Crystal, Symmetry, Functional, Result
HfCoB4, "Pbam, No. 55", r²SCAN, interband contribution to ε2 at 0.5 eV 64; interband contribution to ε2 at 0.75 eV 51; interband contribution to ε2 at 1 eV 34; interband contribution to ε2 at 1.25 eV 25; interband contribution to ε2 at 1.5 eV 20; interband contribution to ε2 at 2 eV 15
Sc2Cu2Sn, "P4/mbm, No. 127", r²SCAN, interband contribution to ε2 at 3 eV 13; interband contribution to ε2 at 5 eV 6.6
CaScAuSn, "F-43m, No. 216", r²SCAN, interband contribution to ε2 at 0.5 eV 20; interband contribution to ε2 at 0.75 eV 28; interband contribution to ε2 at 1 eV 37; interband contribution to ε2 at 1.25 eV 21; interband contribution to ε2 at 1.5 eV 17; interband contribution to ε2 at 2 eV 14
Sr3Hg2, "P4/mbm, No. 127", r²SCAN, interband contribution to ε2 at 0.5 eV 61; interband contribution to ε2 at 0.75 eV 54; interband contribution to ε2 at 1 eV 39; interband contribution to ε2 at 1.25 eV 24; interband contribution to ε2 at 1.5 eV 17; interband contribution to ε2 at 2 eV 7.8